Computed values

Crystal; Space group; Case; Theory; Remark; Computed direct gap Eg,dir [eV]; experimental value
lithium bismuthate (LiBiO3); R-3, #148; -; LDA; -; 1.251; LiBiO3 (Pccn): optical gap 1.7 eV (diffuse reflectance)
ruthenium ditelluride (RuTe2); Pa-3, #205; +3% isotropic strain within the (001) plane; PBE+rVV10L; doubtful: the gap is so narrow that the bands may be crossed or inverted; 0.339; -
defect chalcopyrite zinc indium telluride; -; +1.6% isotropic strain within the (001) plane; HSE06@PBE; -; 1.421; unstrained ZnIn2Te4 (I-4): smallest direct gap 1.87 eV (reflectivity)
CdHgZr2S6; R32, #155; +0.8% isotropic strain within the (0001) plane; PBE0@PBE; -; 2.890; -
HfPtSe4; P2/m; +1.6% biaxial strain in the (100) plane; r2SCAN+rVV10; doubtful; 0.760; -
Cd4TeSe3; P-43m, #215; lattice fixed to that of Hg4TeSe3; HSE06; -; 1.399; -
Sn2GeSe6; C2/m; -; PBE+D3(BJ); doubtful: the gap is so narrow that the bands may be crossed or inverted; 0.186; -
In3Ga5Se6S2; P3m1; +2% biaxial strain in the (0001) plane, other dimensions held; LDA; -; 0.249; -
Sr3CaSe4; Cmmm, #65; -1.6% isotropic strain within the (001) plane; r2SCAN; -; 2.520; -
aluminum niobate (AlNbO4); P21, #4; -; HSE06; -; 4.144; -
TiZr2O6; P-3m1, #164; lattice fixed to that of HfZr2O6; PBEsol; -; 1.950; -
KSc2CuO4; C2/m, #12; at p = 2 GPa; PBE; -; 2.726; -
Mg4H7F; Amm2, #38; -1.5% strain along the [010] axis, no transverse cell relaxation; HSE06@PBE; -; 5.937; -
M'-LuTaO4; P2/c; at 5 GPa; PBE; -; 4.331; -
HfZrTi2O8; C222, #21; -; LAK; -; 2.832; -
YScGa2O6; P-3m1, #164; +3% isotropic strain within the (10-10) plane; r2SCAN; -; 3.265; -
LiCa2BiTi4O12; I4/mmm, #139; at p = 4 GPa; PBE; -; 2.120; -
titanium orthosilicate (TiSiO4); P-3m1, #164; lattice fixed to that of HfSiO4; HSE06; -; 4.118; -
Mo2SeTe3; P-6m2; -1% biaxial strain in the (0001) plane; r2SCAN; -; 0.679; -
SiGe3O8; Immm, #71; at p = 1.5 GPa; PBE; -; 2.361; -
Zn2SSe; P3m1, #156; -; TPSS; -; 1.659; -
Ca4PBiO; I4mm, #107; -; HSE06@PBE; -; 2.082; -
Rb3NbSe4; I-42m, #121; -; HSE06@PBE; -; 3.145; -
platinum disulfide (PtS2); -; nanosheet; r2SCAN; -; 2.166; -